First-principles data

Formula & Case & Method & Theoretical widest band gap in the vicinity of the Fermi level [eV] & Theoretical energy separation between the highest filled and lowest empty states [eV] \\
\hline
Zr3S4Se2 & neutral Se vacancy in a sheet, 27-atom cell & MS2 & 1.338 & 0.000 \\